Computed values

## V3Zn2 (I4/mmm)
r2SCAN meta-GGA results
bulk modulus: 122 GPa

## HfZr (P-6m2)
r2SCAN meta-GGA results
bulk modulus: 103 GPa

## orthorhombic NiFe3P2 (Pmc21)
r2SCAN meta-GGA results
bulk modulus: 215 GPa

## rhombohedral Ga3Cu5Sc2 (R-3m)
r2SCAN meta-GGA results
bulk modulus: 114 GPa